Simulation summary

| compound | space group | system | theory | remark | result | experiment |
|---|---|---|---|---|---|---|
| scandium gallium aluminum oxide ScGa2AlO6 | #15 | (001)-oriented surface, 7.7 Å thick film | DFT (PBEsol) | - | electron affinity χ 4.04 eV | - |
| Ga3AlPAs3(11-20) | #156 | 4.0 Å thick film | AM05 | - | electron affinity χ 3.50 eV | - |
| MoPt2 intermetallic | #71 | (100)-oriented surface, 9.6 Å thick film | HSE06 hybrid DFT | - | vacuum work function 4.62 eV | - |
| molybdenum (Mo) | - | - | r2SCAN meta-GGA | - | a-axis lattice constant 3.151 angstrom; mass density 10.19 g cm⁻³; mean nearest-neighbour distance 2.729 angstrom; mean interatomic distance between molybdenum and its 8 nearest neighbouring atoms 2.729 angstrom | a = 3.15 Å (bcc, 298 K), density 10220 kg/m³ (>99% pure) |
| antifluorite dimagnesium carbide | - | - | SCAN | - | calculated Eg (direct) 1.875 eV | - |
| Ta4NbV3C8 | Pmm2 | Ge substituting for C (site 4 of 6), 1 in 16 | rMS-RPBEl | - | electronic density of states near the Fermi level (within about 0.4 eV) 0.395 states/eV per atom | - |
| wurtzite BP | P63mc | Co substituting for B, 1 in 24 | HSE06 hybrid DFT | - | substitution energy 2.99 eV | - |
| magnesium mercury sulfide Mg3HgS4 | #31 | Bi atom occupying a Mg lattice site (site 2 of 2), 1/12 substitution | r2SCAN+D3(BJ)-ATM | doubtful: it includes the strain energy of another functional's geometry | substitution energy 4.25 eV | - |
| G-phase MnAl12 | - | Co atom occupying a Mn lattice site, 1/4 substitution | HSE06 hybrid DFT | - | substitution energy -1.03 eV | - |
| ZrSnS2Te2 | #156 | Bi atom occupying a Sn lattice site (next to 6 S), 1/8 substitution | r2SCAN+rVV10 | - | electronic density of states near the Fermi level (within about 0.4 eV) 0.292 states/eV per atom | - |
| SrMnTeO6(11-20) | #149 | 10.2 Å thick film | PET-OMat-S (machine-learned potential) | - | specific surface energy 1.11 J m⁻² | - |
| GaAlAsSb(010) | #8 | 5.3 Å thick film | r2SCAN meta-GGA | - | mean nearest-neighbour distance 2.662 angstrom; slab thickness between the outermost nuclei 3.643 angstrom; minimum nearest-neighbour distance 2.555 angstrom | - |
| InAl4AsSbP3 | #8 | - | PET-OMat-S (machine-learned potential) | - | VRH shear modulus G 37.02 GPa; E_VRH 93.54 GPa; maximum zone-centre phonon frequency ω_max of the modelled cell 412.1 cm^-1; enthalpy of mixing ΔH_mix from the Imm2 end members InAl4AsSb4 and InAl4AsP4 27.74 meV/atom; Poisson's ratio (Hill) 0.263; empirical-model Hv 5.590 GPa | - |
| copper cadmium tin sulfide (Cu2CdSnS4) | #31 | Bi atom occupying a Cd lattice site, 1/4 substitution | HSE06 hybrid DFT | - | substitution energy 2.68 eV | - |
| B2 potassium fluoride(110) | - | 11.2 Å thick film | HSE06 hybrid DFT | - | specific surface energy 0.31 J m⁻² | - |
| Sc3Rh4Cu intermetallic | #166 | (10-10)-oriented surface, 3.8 Å thick film | rev-vdW-DF2 | - | electronic density of states near the Fermi level (within about 0.2 eV) 0.642 states/eV per atom | - |
| calcium aluminum selenide CaAl2Se4 | #97 | - | HSE06 hybrid DFT | - | calculated VBM–CBM gap 3.72 eV | - |
| Ca2MgRh3 intermetallic | #194 | (10-10)-oriented surface, 4.7 Å thick film | HSE06 hybrid DFT | - | vacuum work function 2.75 eV | - |
| cesium yttrium indium bromide CsYIn2Br6 | #146 | S atom occupying a Br lattice site (site 1 of 2), 1/18 substitution | DFT-LDA | - | net μ_spin per cell 1 Bohr magnetons; largest local spin magnetic moment μ_spin 0.249 Bohr magnetons | - |
| B4PAs2Sb | #8 | neutral B monovacancy (next to 1 As, 2 P and 1 Sb), periodic cell with 48 atoms | r2SCAN+D4 | - | calculated max. energy gap near EF 0.507 eV; calculated highest occupied to lowest unoccupied eigenvalue gap 0.000 eV | - |
| FeRhCo2 intermetallic | #119 | (100)-oriented surface, 7.2 Å thick film | DFT (PBEsol) | - | vacuum work function 4.76 eV | - |
| Cd4Zn3S5Te2 | #160 | neutral S monovacancy (site 3 of 5), 42-atom cell, μi = μi(pure element) | r2SCAN+D4 | - | defect formation enthalpy ΔHf 3.23 eV | - |
| scandium bismuth sulfide Sc4BiS2 | #11 | As atom occupying a Bi lattice site, 1/4 substitution | PET-MAD-S 1.6 (machine-learned potential) | - | substitution energy -1.10 eV | - |
| MnFeAl intermetallic | #129 | - | HSE06 hybrid DFT | doubtful | atomic volume 14.2 Å³/atom | - |